Computed values

| Compound | System | Theory | Remark | Segregation energy from a substitutional site in bulk Mo (negative if bound) (most stable site) [eV] |
|---|---|---|---|---|
| titanium at the Σ19 (116)[1-10] symmetric tilt boundary of body-centered cubic Mo | solute concentration at the boundary of 1 atom/0.61 nm² | DFT-PBEsol | the same calculation in r2SCAN missed its lab check | -0.09 |